Simulation summary

Q: What does r²SCAN+U give for cubic Ca2CoO4 (Fd-3m)?
A: The net moment is 0.0 μB/atom.

Task: estimate the r²SCAN result for orthorhombic PtRu2Si2Y (Imma).
Answer: net moment 0.0 μB/atom